Calculated properties

At the HSE level, the (100) surface plane of BaGa2Ge2 (space group I4/mmm) (13.4 Å thick layer) (remark: doubtful: it includes the strain energy of another functional's geometry) shows a surface energy γ of 0.50 J m⁻².
According to DFT-LDA, the (010) surface plane of Sc3AsTe (space group P21/m) (7.9 Å thick layer) (remark: doubtful: it includes the strain energy of another functional's geometry) has a surface energy γ of 1.43 J m⁻².